First-principles data

Q: What does r2SCAN+U give for Mg₇CrMo₁₆O₃₂ (space group I222, No. 23)?
A: The formation energy per atom is -2.19 eV per atom.

Q: What does HSE06+D3 give for Pb₂HgO₂F₂ (space group C2/m, No. 12)?
A: The formation energy per atom is -1.37 eV per atom.

Task: estimate the r²SCAN result for Sc2AgS (space group Cmcm).
Answer: formation energy per atom -1.15 eV per atom

Q: What does r²SCAN give for Hf3Ni7Si4 (space group C2/m)?
A: The formation energy per atom is -0.75 eV per atom.

Task: estimate the r²SCAN result for copper germanium telluride (Cu₂GeTe₃) (space group Imm2, No. 44).
Answer: formation energy per atom -0.11 eV per atom
When Cu2GeTe3 (phase not stated) is measured, the formation enthalpy is -92 kJ/mol (298 K, EMF).

Q: What does r²SCAN give for OsCu₆₃ (space group Fm3̄m, No. 225)?
A: The formation energy per atom is 0.02 eV per atom.

Task: estimate the r²SCAN result for SrNi₂Ga₂ (space group Fddd, No. 70).
Answer: formation energy per atom -0.41 eV per atom

Task: estimate the r²SCAN result for Bi₃Nb₁₂WO₃₆ (space group P1, No. 1).
Answer: formation energy per atom -2.58 eV per atom

Task: estimate the r2SCAN+rVV10 result for gadolinium tantalate (GdTaO₄) (space group P2/c, No. 13).
Answer: formation energy per atom -3.57 eV per atom

Q: What does r2SCAN+rVV10 give for KErTe₂ (space group R3̄m, No. 166)?
A: The formation energy per atom is -1.64 eV per atom.

Q: What does r2SCAN+rVV10 give for K3Si(NO3)F6 (space group P63/mmc)?
A: The formation energy per atom is -2.63 eV per atom.

Q: What does r²SCAN give for WAl₅ (space group P6₃22, No. 182)?
A: The formation energy per atom is -0.18 eV per atom.